Computed values

| crystal | case | theory | remark | ΔBE(Co 2p3/2) vs. the substrate peak [eV] | initial-state contribution to the Co 2p3/2 core-level shift relative to the substrate peak [eV] | Co 2p3/2 final-state shift vs. the substrate line [eV] |
|---|---|---|---|---|---|---|
| clean Co(0001) | surface Co atom (bonded to 9 Co, and to Mo of the adsorbate; 0.2 Å below the adsorbate-free surface's top heavy atom) beside reacted MoCl5 (split into Cl4Mo (on Co) and Cl (on Co)), adsorbed at an areal density of 1.19/nm² | r2SCAN ΔSCF on r2SCAN+rVV10 geometries | its lab check passed, but had no case like this; other products may be lower; about the mean of a spin-split line | 0.17 | 0.03 | 0.14 |